Computed values

| crystal | system | method | remark | initial-state Si 2p XPS shift produced by the defect at a single atomic site 1.6 Å from its center [eV] | initial-state Si 2p XPS shift produced by the defect at a single atomic site 1.7 Å from its center [eV] | initial-state O 1s XPS shift produced by the defect at a single atomic site 2.4 Å from its center [eV] | initial-state Si 2p XPS shift produced by the defect at a single atomic site 2.5 Å from its center [eV] | initial-state Si 2p XPS shift produced by the defect at a single atomic site 2.8 Å from its center [eV] | initial-state Si 2p XPS shift produced by the defect at a single atomic site 3.0 Å from its center [eV] |
|---|---|---|---|---|---|---|---|---|---|
| structural model 2 of SiO₂ on (001)-oriented Si | O vacancy with added H (charge 0; spin moment 1 μB; 1.1 Å into the Si from the interface; nearest its centre are Si at 1.6 Å, H at 1.6 Å and Si at 1.7 Å) in a stack | PBEsol on HSE06 geometries | atoms' shifts narrowly missed their lab check; one small model of the interface; the passivant doesn't stay bonded at the defect | -0.63 | -0.44 | 0.12 | -0.48 | 0.07 | -0.21 |